{"formula": "KOsBr6", "sg": "R-3m", "case": "P = 1 GPa", "xc": "DFT (LDA)", "largest local spin magnetic moment μ_spin [μ_B]": 1.247}